crystal; case; functional; remark; 0 K thermochemical threshold energy [eV]
gas-phase dissociative ionization e⁻ + BEtCl2 → BEtCl + Cl⁺ + 2 e⁻; -; B2GP-PLYP-D3(BJ)//ωB97X-D3(BJ); not checked against measurements; 18.04
the gas-phase ion-pair formation e⁻ + CF3COMe → CF3⁻ + CH3CO⁺ + e⁻; parent molecule: 1,1,1-trifluoroacetone; ωB97M-V//ωB97X-D3(BJ); not checked against measurements; 8.72
the gas-phase dissociative electron attachment e⁻ + Zr(SiMe3)Cl3 → Zr(SiMe3)Cl2 + Cl⁻; -; ωB97M-V//ωB97X-D3(BJ); not checked against measurements; 1.66
the gas-phase dissociative electron attachment e⁻ + InHFCl → InFCl⁻ + H; -; r2SCAN-D4//ωB97X-D3(BJ); not checked against measurements; -0.37
electron-induced dipolar dissociation of gaseous ZrClI into I⁻ and ZrCl⁺; -; ωB97M-V//ωB97X-D3(BJ); not checked against measurements; 7.41
gas-phase DEA reaction e⁻ + MoI → Mo⁻ + I; -; r2SCAN-D4//ωB97X-D3(BJ); "not checked against measurements; includes a large, rough spin-orbit shift"; 2.22
dipolar dissociation (DD) channel e⁻ + Ru(NH2)3 → [NH2]⁻ + [Ru(NH2)2]⁺ + e⁻ (gas phase); -; ωB97M-V//ωB97X-D3(BJ); not checked against measurements; 9.91
the gas-phase dissociative ionization e⁻ + SeCl(NEtMe) → Se(NEtMe)⁺ + Cl + 2 e⁻; -; r2SCAN-D4//ωB97X-D3(BJ); not checked against measurements; 10.19